Cs2PbSnBr4Cl2 [I4/mmm] by r2SCAN → atomic volume 38.9 Å³/atom